Calculated properties

formula, system, method, remark, binding energy (positive if bound) relative to 2 free H atoms (charge 0 before and after) [eV]
V_Ga + 2H complex near the amorphous SiO2/amorphous InGaZnO4 interface, 2.6 Å into the amorphous InGaZnO4 from interface 1, HISS, one site in one model; not checked against measurements, 9.33